Computed values

crystal, case, functional, remark, activation energy [eV], "overall Ea (max. rise from any state to a later state, incl. desorption) [eV]"
α-cristobalite SiO2(101) surface with 4.9 single silanol groups/nm², "reaction O-H* + O-Sn(NMe2)3* → (O)2Sn(NMe2)2* + HNMe2 (later ligand exchange; following O-H* + Sn(NMe2)4 → O-Sn(NMe2)3* + HNMe2; the grafted Sn is bonded to one O of the surface), 1.63 nm² cell", HSE06-D3(BJ)//r²SCAN+rVV10 with a ωB97M-V cluster correction, r2SCAN+rVV10 missed its lab check on barriers; a higher saddle may lie on the way; the saddle covers only a later part of the step, 0.11, 0.21